First-principles data

- clean Ir(111), O atom (bonded to C) of intact adsorbed CoCp(CO)2, coverage 0.98 per nm²: r2SCAN ΔSCF on r2SCAN+rVV10 geometries (remark: not checked against measurements; partly dissociated, with a bond stretched by over 18%; at best metastable, as a reacted form is lower) core-level O 1s binding-energy shift (relative to O bonded to C in gaseous CoCp(CO)2, after adding the adsorbate-free surface's work function) -2.24 eV, initial-state part of the O 1s shift (relative to O bonded to C in gaseous CoCp(CO)2, after adding the adsorbate-free surface's work function) 0.43 eV, final-state (screening) part of the O 1s shift (relative to O bonded to C in gaseous CoCp(CO)2, after adding the adsorbate-free surface's work function) -2.67 eV
- B2 RuGa in No. 221: RPBE + Boltzmann transport with electron-phonon scattering (remark: the same calculation in r2SCAN missed its lab check on Hall coefficients for a constant mean free path) ordinary low-field Hall coefficient RH at 295 K (negative for electrons) 1.56 ×10⁻¹⁰ m³/C, 295 K carrier Hall mobility (phonon scattering only) 12 cm²/Vs
- the reaction 5/2 TiSi(s) + SiHCl3(g) → 7/4 TiSi2(s) + 3/4 TiCl4(g) + 1/2 H2(g): RPBE//rev-vdW-DF2 (remark: this method missed its lab check, putting depositions too far uphill) reaction energy without zero-point or thermal corrections -0.38 eV, ΔrG at 200 °C, pi = 1 bar for every gas -0.57 eV, ΔrG at 300 °C, pi = 1 bar for every gas -0.61 eV, ΔrG at 400 °C, pi = 1 bar for every gas -0.64 eV
- methylated amorphous SiO2 with 2.8 × 10¹⁴ Si-CH3/cm² and 1.4 × 10¹⁴ OH/cm² (SiOCH model), bis(ethylcyclopentadienyl)ruthenium adsorbed on a full inhibitor layer of acetic acid (bound by AcOH + OH* → C2H3O2* + H2O; 0.7 per nm²), 1.45 nm² cell, gas at 10 Pa: transition-state theory on HSE06-D3(BJ)//r2SCAN+rVV10 (remark: not checked against measurements; one patch of a glass that a learned potential made; the slab may have a lower form; with estimated vibrations) lg θeq for molecular adsorption at 250 °C, with no reactions considered -7.5
- reaction Ru(acac)* → Ru* + acac* on Al-terminated RuAl(100), acac: acetylacetonate: r2SCAN+rVV10//rev-vdW-DF2 (remark: this method puts whole depositions too far uphill) energy of reaction with all species adsorbed separately 0.61 eV
- reaction Rh(acac)* → Rh(CH3C(O)CC(CH3)O)* + H* on Al/Rh-terminated RhAl(110), acac: acetylacetonate: RPBE//rev-vdW-DF2 (remark: this method puts whole depositions too far uphill) energy of reaction with all species adsorbed separately -0.03 eV
- amorphous indium gallium oxide with an atomic In:Ga ratio of 3:1, O atom (bonded to 3 In; to 4 In without the defect; 3.09 Å from the defect) at interstitial H (charge -1; as H on metal; nearest metals Ga at 1.5 Å, In at 2.3 Å, In at 2.5 Å, In at 3.3 Å and Ga at 3.4 Å): r2SCAN (remark: not checked against measurements; a learned potential made the glass; usually not the lowest form at this charge; includes a lasting rearrangement of the glass; without the cell's charged background, about 0.2 eV higher per unit of positive charge; with the core hole its sign may differ) O 1s binding energy shift in the initial-state approximation, relative to the O mean in the pristine film -0.38 eV, initial-state oxygen 1s core-electron binding energy minus that of the same atom without the defect -0.16 eV
- wurtzite GaN with Gd on 16.7% of the cation sites, stress-free, one quasi-random Ga40Gd8N48 cell: HSE06 (remark: not checked against measurements) clamped static relative permittivity perpendicular to the c axis 10.46, low-frequency dielectric constant for E ∥ c, clamped cell 12.34
- RbAu4In2 in No. 140, r2SCAN structure: r2SCAN + Boltzmann transport with a constant relaxation time (remark: this method missed its lab check on Hall coefficients for a constant mean free path; the mean Hall coefficient's sign depends on the scattering that is assumed; so anisotropic that a polycrystal's value can lie far from the mean) ordinary RH at 295 K (H ∥ a, low-field limit, negative if electron-like) -3.26 ×10⁻¹⁰ m³/C, ordinary part of the weak-field Hall coefficient at 295 K for H//c (RH < 0 if electron-like) 8.67 ×10⁻¹⁰ m³/C, orientationally averaged weak-field ordinary Hall coefficient at 295 K 0.716 ×10⁻¹⁰ m³/C
- GeO2 layer on the (111) surface of germanium, O atom (bonded to 1 H at 0.97 Å and 1 Ge at 1.73 Å with an angle of 111°; 5.2 Å into the amorphous GeO2 from the interface) in a stack: r2SCAN ΔSCF on HSE06 geometries (remark: atoms' shifts narrowly missed their lab check; one small model of the interface) O 1s CLS vs. mean BE inside a-GeO2 0.29 eV
- gaseous FeMe2, name: dimethyliron: ωB97M-V//ωB97X-D3(BJ) spin multiplicity of the ground state 5
- gas-phase reaction RuCp(dmpd) + H2 → RuCpH + Hdmpd, dmpd: 2,4-dimethylpentadienyl: transition-state theory on r2SCAN-D4//PBE0-D3(BJ) (remark: not checked against measurements; the saddle lies below the separated products; oxidative addition wasn't searched) log10 k_eff (s⁻¹) per molecule at 100 Pa co-reactant pressure and 200 °C -19.2, log10 k_eff (s⁻¹) per molecule at 100 Pa co-reactant pressure and 300 °C -13.8, log10 k_eff (s⁻¹) per molecule at 100 Pa co-reactant pressure and 400 °C -10.1
- amorphous indium zinc oxide with an atomic In:Zn ratio of 5:1, In atom (bonded to 6 O at 2.13 to 2.34 Å), defect-free, quenched sample 2: r2SCAN (remark: such values missed their lab check, which had only other elements; a learned potential made the glass) QCC C_Q for In-115 -98 MHz, EFG asymmetry parameter η 0.70
- N_O defect in amorphous InGaZnO4 with a low mass density of 5.53 g cm⁻³, at an O site originally bonded to Zn at 1.98 Å, In at 2.15 Å, In at 2.40 Å, In at 2.40 Å: r2SCAN (remark: a learned potential made the glass; not checked against measurements, and a related check on crystals missed; a single hole may be bound too weakly; one site in one model) (+/0) CTL below the CBM 0.14 eV, (0/-) CTL below the CBM 0.41 eV, (+/0) CTL above the VBM 1.25 eV, (0/-) CTL above the VBM 0.99 eV
- wurtzite ZnO in P63mc, C on O's site, neutral, 2 unpaired electrons, 1e20 defects/cm³: r2SCAN + T-matrix and Boltzmann transport (remark: this method missed its lab check; leaves out scattering by the defect's spin or reorientation; the change in the bonds probably reaches beyond the atoms calculated) 300 K lattice thermal conductivity k⊥c 34.4 W/m·K, κph(300 K) along c 39.1 W/m·K
- initially bare Cu(110), after adsorbing 8.4 S per nm², reaction H2S(g) → S(surface) + H2(g), 0.72 nm² cell: rev-vdW-DF2//r2SCAN+rVV10 (remark: r2SCAN+rVV10 missed its lab check; a rebuilt layer, which a real surface needn't reach) mean reaction energy between zero coverage and this coverage -1.27 eV
- free-standing (01-11) film of 6 cation layers cut from hexagonal (P-3m1) La2O3, indexed on a 3.9 × 3.9 × 6.1 Å cell, 2×1 cell, with 1 × (O replaced by 2 F) on each face per 55 Å² cell: r2SCAN on r2SCAN+rVV10 geometries (remark: not checked against measurements) surface energy per unit area (mean of both faces, relative to the crystal and free HF and H2O at 0 K) -0.2 J/m2, energy relative to the bulk hexagonal (P-3m1) phase and free HF and H2O at 0 K -54.6 meV per cation, ΔE_rxn per O exchanged for 2 F (clean-slab reference, HF consumed, H2O formed, negative if favored) -3.222 eV, abs. face-to-face vacuum-level offset 0.00 eV
- aqueous cleavage of the Si-Si bond of SiH-Si at a corner of a ten-atom cage cut from silicon and capped with H, as on a (111) face (a cluster model of silicon) by F⁻, 3 further explicit waters, etchant at 1 mol/L, associative path: LC-ωPBE-D3(BJ)/SMD//B3LYP-D4 (remark: this method missed its lab check) complexation free energy at 25 °C (reactant complex minus separated reactants) 31.9 kJ/mol, relative Gibbs energy of TS1 (Si-F formation, 25 °C, separated reactants taken as zero) 80.1 kJ/mol, Gibbs free energy at 25 °C of adduct intermediate Int1 referenced to the infinitely separated reactants 68.6 kJ/mol, Gibbs free energy of the second intermediate (bond cleaved, new group on the central atom) relative to the separated reactants at 25 °C 113.8 kJ/mol, Gibbs free energy of intermediate 3 (bond cleaved, new group on the central atom) relative to the separated reactants at 25 °C 129.2 kJ/mol, ΔG(isolated reactants → H-transfer TS4) at 25 °C 127.5 kJ/mol
- Si-O bond breaking by OH⁻ in the water-solvated Si(CH3)2(OH)-OSiH3 cluster model of a low-permittivity organosilicate, 3 further explicit waters, etchant at 1 mol/L, associative path: ωB97M-V/C-PCM//B3LYP-D4 (remark: this method missed its lab check; the change with temperature is unreliable) log10 of the reaction rate per bond in 1/s from the Eyring equation at 80 °C with 1 M etchant 2.8
- wurtzite GaN in P63mc, P on Ga's site, charge +2, C3v symmetry, local vibrational mode: the highest of 5, 2-fold degenerate: r2SCAN harmonic wavenumber ν̃ 800 1/cm
- H-transfer step from adsorbed CH3CHNCH3 to the Ru(10-11) surface, CH3CHNCH3* → CH3CNCH3* + H*: harmonic transition-state theory on rev-vdW-DF2 (remark: this method missed its lab check on barriers) log10 kf(200 °C) in s⁻¹ 12.9, log10 kf(300 °C) in s⁻¹ 13.0, log10 kf(400 °C) in s⁻¹ 13.0, lg(k_rev/s⁻¹) at 300 °C, site-normalised, unit coverages 6.4, reactive sticking coefficient at 300 °C (log10) 0.0
- Si vacancy near the interface of pseudomorphic Si0.5Ge0.5 on Si(001), 2.1 Å into the Si0.5Ge0.5 from interface 1, at a site bonded to 2 Ge + 2 Si: r2SCAN (remark: one site in one model; the same calculation in HSE06 missed its lab check) E(-1/-2) − EV, with EV of Si0.5Ge0.5 0.21 eV
- Ga2O3 in No. 12, β-gallia-type structure, axes b < c < a, β = 104°, in shear on (100) along [010], other stresses relaxed: r2SCAN strain energy at 1.4% shear strain 0.7 meV atom⁻¹, strain energy at 3.5% shear strain 4.2 meV atom⁻¹, strain energy at 7% shear strain 16.6 meV atom⁻¹, strain energy at 10.5% shear strain 37.2 meV atom⁻¹, strain energy at 12.2% shear strain 50.2 meV atom⁻¹, strain energy at 14% shear strain 65.2 meV atom⁻¹
- reaction of the silicon oxynitride model cluster Si(NH2)(OH)2-OSiH3 with HF in water to break the Si–O bond, 3 further explicit waters, etchant at 1 mol/L, associative path: ωB97M-V/SMD//B3LYP-D4 (remark: this method missed its lab check) Gibbs energy of the third reaction intermediate (adduct) minus the summed Gibbs energies of the individual reactants at 25 °C 16.0 kJ/mol, TS4 Gibbs energy ΔG referenced to the separate reactants at 25 °C (Si–O bond rupture) 19.1 kJ/mol, Gibbs free energy of the product complex relative to the separated reactants at 25 °C -29.9 kJ/mol
- interstitially incorporated Ru in H-containing amorphous SiOCN (11% H), mean over cells' lowest sites: DD-PBE0 on r2SCAN geometries (remark: not checked against measurements; the glass is a bond-switching model) (3+/2+) CTL above the VBM 0.41 eV, (0/-) CTL above the VBM 4.52 eV
- Al3Nb in No. 139, randomly distributed substitutional Nb on Al sites, D022 structure, 12.0 per 100 lattice sites, or 16% of the Al sites: PBEsol typical Nb–Nb nearest-neighbor distance 2.84 Å, typical shortest Nb–Al distance for each Nb atom 2.74 Å, typical Al–Al nearest-neighbor distance 2.74 Å
- (211) twin boundary in WSi2 with the C11b structure: LAK + Landauer transport (remark: the same calculation in r2SCAN missed its lab check on pure metals' clean boundaries; sensitive to the cell, as the crystal has few channels) RA 10.4 fΩ m², average probability of electron reflection 58.0 %, Landauer conductance divided by cross-sectional area 0.05581 ×10¹⁵ S/m²
- c-BN, titanium dopant on a boron site (Ti(B)), charge +1, no free-carrier scattering, 1e20 defects/cm³: r2SCAN + T-matrix and Boltzmann transport (remark: this method missed its lab check on dopants that give free carriers; the defect's scattering is probably a little low) average phonon-defect scattering rate at 3 THz due to force-constant changes only 0.61 ns⁻¹, average phonon-defect scattering rate at 4 THz due to force-constant changes only 2.1 ns⁻¹, average phonon-defect scattering rate at 6 THz due to force-constant changes only 16 ns⁻¹, average phonon-defect scattering rate at 8 THz due to force-constant changes only 99 ns⁻¹, average phonon-defect scattering rate at 12 THz due to force-constant changes only 250 ns⁻¹, average phonon-defect scattering rate at 16 THz due to force-constant changes only 130 ns⁻¹
- amorphous HfO2 with 6.7 OH/nm², reaction O-[C6H11]* + MoCl5 → O-MoCl4* + [C6H11]Cl at a full inhibitor layer of 3-hexyne (bound by hexyne + H* → C6H11*; 2.5 per nm²), 1.19 nm² cell: HSE06-D3(BJ)//r2SCAN+rVV10 (remark: not checked against measurements; an unconfirmed saddle; one patch of a glass that a learned potential made) ΔETS (vs. separated reactants) 0.65 eV
- gas-phase dissociative electron attachment e⁻ + Hf(OiPr) → Hf + OiPr⁻: ωB97M-V//ωB97X-D3(BJ) (remark: not checked against measurements; an atom's spin-orbit lowering may be too small) reaction threshold energy from thermochemistry at 0 K 3.52 eV
- gas-phase protolysis Ru(C2H5)Cp(CO)2 + HCOOH → Ru(C2H5)(HCOO)(CO)2 + CpH: PBE0-D3(BJ)//ωB97X-D3(BJ) (ωB97X-V for some structures) (remark: the same calculation in ωB97M-V missed its lab check on activation energies) enthalpy barrier at 298 K with respect to the free reactants on the singlet potential energy surface 117.1 kJ/mol
- one W atom on free-standing graphene with a Stone-Wales defect: RPBE on r2SCAN+rVV10 geometries (remark: the same calculation in r2SCAN+rVV10 missed its lab check) Eb at the lowest-energy site, relative to the free atom (positive = bound) 2.64 eV, energy of the transition state for crossing the sheet, with the free atom as zero 0.42 eV, energy change from an adatom on the pristine sheet to the most stable site -2.59 eV, saddle-point energy for permeation through the sheet, relative to an adatom on the pristine sheet 0.47 eV